First-principles data

Formula, Symmetry, System, Theory, Remark, Result
amorphous HfO2 with 6.7 OH per nm², -, "O atom (in CH3O3S; bonded to S) of reacted MeSO3H (split into CH3O3S (on Hf) and H (on O)), coverage 0.84 per nm²", PBEsol ΔSCF on r²SCAN+rVV10 geometries, "not checked against measurements; one small patch, and a learned potential made the glass; other products may be lower", ΔEB(O 1s) vs. S-bound O in CH3SO3H(g) -2.25 eV
TiSi2, Fddd, "free-standing 1.85 nm thick (010) film, with a the shortest axis and c the longest, 27 atomic layers, both faces Si-terminated and cut 0.72 Å above the next Ti layer, 300 K, current along [100]", PBEsol on rescaled r²SCAN geometries, not checked against measurements, ballistic-limit G/W (chemical potential shift Δμ = -0.2 eV) 14.7 G₀/nm; ballistic-limit G/W (chemical potential shift Δμ = -0.1 eV) 14.3 G₀/nm; ballistic-limit G/W (chemical potential shift Δμ = +0.1 eV) 11.5 G₀/nm; ballistic-limit G/W (chemical potential shift Δμ = +0.2 eV) 10.8 G₀/nm
"ZrO2 with the monoclinic P21/c structure, Ga acceptors on 6.25% of the cation sublattice, O-site vacancies (1.56%) providing charge compensation", -, "stress-free, Zr30Ga2O63 SQS supercell, one configuration", DFT (LDA), not checked against measurements, energy relative to the polar o-phase (Pca2_1) -30.8 meV per formula unit
bare (10-10) face of AlN, -, "C atom (bonded to 3 H and Ga, and to Al of the surface) of intact adsorbed GaMe3, adsorbate coverage of 1.08 per nm²", r²SCAN+rVV10, "partly dissociated, with a bond stretched by over 18%; at best metastable, as a reacted form is lower", smallest bonded C–H distance 1.09 Å; largest bond length d(C–H) 1.10 Å; C-Ga bond distance 2.38 Å; C–Al bond length to the surface 2.06 Å; height above the topmost non-hydrogen atom of the adsorbate-free surface 2.1 Å
niobium–antimony neutral-atom pair in isolation, -, "b = 0 trajectory on the lowest electronic state found, as a function of relative translational energy", scalar-relativistic Hartree-Fock, not checked against measurements, r_min(E = 1000 eV) 0.705 Å; r_min(E = 3000 eV) 0.501 Å
CH3NC(CH3)NCH2 adsorbed on Al/Sc-terminated Al3Sc(111), -, -, RPBE//rev-vdW-DF2, the same calculation in rev-vdW-DF2 missed its lab check on binding energies, harmonic free energy of adsorption at 10 Pa and 200 °C -0.24 eV; harmonic free energy of adsorption at 10 Pa and 300 °C 0.06 eV; harmonic free energy of adsorption at 10 Pa and 400 °C 0.35 eV
amorphous InGaZnO4 with 6.9 OH per nm², -, "full inhibitor layer of butanethiol (bound by BuSH + OH* → C4H9S* + H2O), 1.16 nm² cell, 5.2 molecules per nm²", optB88-vdW//r²SCAN+rVV10, r2SCAN+rVV10 missed its lab check on layers' densities and losses; one patch of a glass that a learned potential made; the slab has a lower form, mean ΔE_rxn per molecule -0.61 eV; adsorption reaction energy of the weakest-bound molecule in the layer (negative = exothermic) -0.28 eV
H3O⁺-assisted cleavage of the Si–N bond of Si(NHSiH3)2(OH)-NHSiH3 (a Si3N4 model cluster) by H3PO4 in water, -, "microsolvated by 3 additional H2O, c(preassociated etchant) = 1 mol/L, associative path", r²SCAN-D4/SMD//B3LYP-D4, this method missed its lab check, "complexation free energy at 25 °C (reactant complex minus separated reactants) 8.6 kJ mol⁻¹; G(TS1) − G(separated reactants) for Si–O formation at 25 °C 40.0 kJ mol⁻¹; free energy of intermediate 1 (adduct) at 25 °C with respect to the separated reactants 7.9 kJ mol⁻¹; Gibbs energy ΔG of the 2nd intermediate (addition complex) relative to the infinitely separated reactants at 25 °C -4.2 kJ mol⁻¹; ΔG of TS2 vs. separated reactants (H transfer, 25 °C) -4.0 kJ mol⁻¹; Gibbs free energy of the third intermediate (adduct) relative to the separated reactants at 25 °C -10.7 kJ mol⁻¹"
the reaction Ru(acac)2(CO)2(g) + 5 H2(g) → Ru(s) + 6 CO(g) + 6 CH4(g), -, acac: acetylacetonate, rev-vdW-DF2, "this method missed its lab check, putting depositions too far uphill", "reaction energy (electronic) 2.10 eV; Gibbs reaction energy at 200 °C, all gases at 1 bar each -2.55 eV; Gibbs reaction energy at 300 °C, all gases at 1 bar each -3.54 eV; Gibbs reaction energy at 400 °C, all gases at 1 bar each -4.50 eV"
the gas-phase dissociative ionization e⁻ + MoCl2(CO)2 → MoCl2(CO) + CO⁺ + 2 e⁻, -, -, r²SCAN-D4//ωB97X-D3(BJ), not checked against measurements; a ground state's spin is unsure, 0 K thermochemical limit for the reaction 15.96 eV
amorphous InGaZnO_x (In/Ga/Zn molar ratio 3/1/2), -, "O atom (bonded to 2 In, 1 Ga and 1 Zn at 1.90 to 2.22 Å), quenched structure 1, no defects", DFT-r2SCAN, such values missed their lab check; a learned potential made the glass, ¹⁷O quadrupolar coupling constant C_Q 1.82 MHz; electric field gradient asymmetry parameter 0.62
anatase TiO2 supercell of 8 formula units with 2 Ti replaced by Ga and 1 O vacancy, -, "lowest-energy arrangement identified, zero stress, space group C2/m, ideal anatase setting with a ≤ b, monodomain, clamped (constant-strain) response at 0 K", r²SCAN+rVV10 with PBEsol's Born charges and ε∞, this method missed its lab check; the anatase cell is probably only metastable, ΔD/(ε0 ΔE) along b between E = ±1 MV/cm 24.3; P_ind along b at 1 MV/cm 2.06 μC cm⁻²; energy stored per unit volume in a 1 MV/cm field parallel to b 1.03 J/cm³
gas-phase reaction Ta(OEt)5 → Ta(OH)(OEt)4 + C2H4, -, -, PBE0-D3(BJ), not checked against measurements, "one-step activation enthalpy at 298 K 254.2 kJ mol⁻¹; Δ‡S (one step, 298 K, 1 bar) 1 J/(mol K)"
amorphous indium gallium oxide (1:1 In:Ga) with one O replaced by F, -, "site-averaged, EF at the CBM, relative to ½F2 and ½O2", HISS, "a learned potential made the glass; not checked against measurements; some sites trap no further electrons; some of its traps are shallow in r2SCAN, and may ionise in a larger cell", "E_form, charge state -1 0.66 eV"
"Si dangling bond (backed by one Ge, one O and one Si) with added OH near the interface of HfO2/SiO2 on Si0.5Ge0.5(001) strained to Si", -, "depth 0.6 Å in Si0.5Ge0.5 from interface 1, upper Si0.5Ge0.5(001)/SiO2 interface", DFT-HSE06, one site in one model, net magnetic moment (spin only) in charge state 0 0.00 Bohr magnetons
the aqueous cleavage of the Si-Si bond of SiH(GeH3)(SiH3)-SiH3 (a cluster model of SiGe) by water, -, "3 further explicit waters, in pure water, direct path with no adduct", ωB97M-V/SMD//B3LYP-D4, this method missed its lab check; the change with temperature is unreliable, Gibbs free energy barrier at 80 °C (largest rise from the reactants or any preceding minimum) 152.0 kJ mol⁻¹; per-bond log10 TST rate (rate in s⁻¹) in water alone at T = 80 °C -9.6; Gibbs free energy barrier at 160 °C (largest rise from the reactants or any preceding minimum) 165.0 kJ mol⁻¹; per-bond log10 TST rate (rate in s⁻¹) in water alone at T = 160 °C -6.9